First-principles data

Q: What does r2SCAN on PBEsol geometries give for vacancies created by randomly removing Si atoms in TiSi₂ in No. 70 (2.9 per 100 lattice sites, or 4% of the Si sites)?
A: The approximate percentage of the projected density of states at E_F on Ti atoms is 83 % and the approximate percentage of the projected density of states at E_F on Si atoms is 17 %.

Q: What does r2SCAN on PBEsol geometries give for vacancies created by randomly removing Al atoms in Al₃Ti in No. 139 (D022 structure, 12.0 per 100 lattice sites, or 16% of the Al sites) (remark: the lattice partly rebuilt itself on relaxing; a cell changed shape, which a film might not allow; not fully relaxed)?
A: The approximate percentage of the projected density of states at E_F on Ti atoms is 89 % and the approximate percentage of the projected density of states at E_F on Al atoms is 11 %.

Task: estimate the r2SCAN on PBEsol geometries result for amorphous Ta₅₄Al₃₆C₁₀ (a-Ta₅₄Al₃₆C₁₀) (melt-quenched) (remark: a learned potential made the glass).
Answer: rough fraction of the site-projected N(E_F) on Ta sites 94 %, rough fraction of the site-projected N(E_F) on Al sites 5 % and rough fraction of the site-projected N(E_F) on C sites 2 %

Q: What does r2SCAN on PBEsol geometries give for randomly placed W vacancies in WC in P-6m2 (2.9 per 100 lattice sites, or 6% of the W sites)?
A: The approximate percentage of the projected density of states at E_F on W atoms is 83 % and the approximate percentage of the projected density of states at E_F on C atoms is 17 %.

Q: What does r2SCAN on PBEsol geometries give for antisite disorder in TaSi2 in P6222 (long-range order parameter 0.76, where 1 is ordered and 0 random)?
A: The approximate percentage of the projected density of states at E_F on Ta atoms is 79 % and the approximate percentage of the projected density of states at E_F on Si atoms is 21 %.

Task: estimate the r2SCAN on PBEsol geometries result for Sc randomly substituted for Si in ScSi in No. 63 (6.2 per 100 lattice sites, or 12% of the Si sites).
Answer: approximate percentage of the projected density of states at E_F on Sc atoms 92 % and approximate percentage of the projected density of states at E_F on Si atoms 8 %

Task: estimate the r2SCAN on PBEsol geometries result for H atoms dispersed at random in the lattice interstices of Rh in No. 225 (2.9 per 100 lattice sites).
Answer: approximate percentage of the projected density of states at E_F on Rh atoms 100 % and approximate percentage of the projected density of states at E_F on H atoms 0.0 %

Task: estimate the r2SCAN on PBEsol geometries result for Al randomly substituted for Ta in Al₃Ta in No. 139 (D022 structure, 6.2 per 100 lattice sites, or 25% of the Ta sites).
Answer: approximate percentage of the projected density of states at E_F on Ta atoms 72 % and approximate percentage of the projected density of states at E_F on Al atoms 28 %